Calculations on [Zn(C2H6O7P2)(H2O)4](aq) (octahedral, singlet, ligand bound by 2 phosphoryl O, protonated at alcohol O and phosphoryl O ×2; ligand, in any protonation state: 1-hydroxyethane-1,1-diphosphonate) with ωB97M-V/SMD//B3LYP-D4 with 12 explicit outer waters yield a combined IAO charge of all outer-sphere H2O molecules of 0.14 e.